According to r2SCAN, Mg2Ag intermetallic in Imma has a net spin moment of 0.0 Bohr magnetons per atom.
At the PBE level, TmPtSn intermetallic in P-62m shows a shear modulus G of 54 GPa and a Young's modulus of elasticity of 141 GPa.